Simulation summary

r2SCAN gives monoclinic Bi1 S4 Sc2 in C2/m, monoclinic an avg. NN distance at the Bi site (6 neighbors) of 3.025 Å.
r2SCAN gives monoclinic As1 Bi3 Nb1 Ta3 in Cm, monoclinic an avg. NN distance at the Bi site (6 neighbors) of 2.896 Å.